- Y₄C₅ (110)/CaO₂ (001): r2SCAN+rVV10 with HSE06 band edges (remark: this method failed a lab check: a barrier's change between two metals on one substrate) electron barrier 3.06 eV, hole barrier 2.05 eV
- Cu (110)/BP (110): r2SCAN+rVV10 with HSE06 band edges (remark: this method failed a lab check: a barrier's change between two metals on one substrate) electron barrier 1.17 eV, hole barrier 0.78 eV
- VPt on O-terminated diamond(111): r2SCAN with HSE06 band edges (remark: this method failed its lab check) electron barrier 3.44 eV, hole barrier 1.86 eV
- BeCu on top of In₂AsP (001): r2SCAN with HSE06 band edges (remark: this method failed its lab check) electron barrier 0.15 eV, hole barrier 0.60 eV
- NbGe₂ (101̄0)/CaH₂ (100): r2SCAN+rVV10 with HSE06 band edges (remark: this method failed a lab check: a barrier's change between two metals on one substrate) electron barrier 1.43 eV, hole barrier 2.70 eV
- Au2Pb on 4H-SiC(000-1): r2SCAN with HSE06 band edges (remark: this method failed its lab check) electron barrier 1.66 eV, hole barrier 1.48 eV
- 1L ZrNCl/TaC (100): r2SCAN+rVV10 with HSE06 band edges (remark: this method failed a lab check: a barrier's change between two contacts, against spectra) electron barrier 0.032 eV, hole barrier 2.849 eV
- Pm-3m ScAl3(110) on F-43m BAs(110): r2SCAN+rVV10 with HSE06 band edges (remark: this method failed a lab check: a barrier's change between two metals on one substrate) electron barrier 1.36 eV, hole barrier 0.39 eV
- 1L GeSe/In (101): r2SCAN+rVV10 with HSE06 band edges (remark: this method failed a lab check: a barrier's change between two contacts, against spectra) electron barrier 0.709 eV, hole barrier 1.161 eV
- carbon replacing silicon at the interface between NiSi₂(110) and Si(110), incorporated dose: 1.59x10^14 at/cm2: HSE06 (remark: another sort of site lies lower; an idealized interface; the same calculation in r2SCAN failed its lab check) electron barrier 0.51 eV, hole barrier 0.64 eV
- Nb (110)–LaScO₃ (100) interface: r2SCAN+rVV10 with HSE06 band edges electron barrier 1.33 eV
- Rh (111)/MgF₂ (101): r2SCAN+rVV10 with HSE06 band edges (remark: this method failed a lab check: a barrier's change between two metals on one substrate) electron barrier 3.77 eV, hole barrier 5.86 eV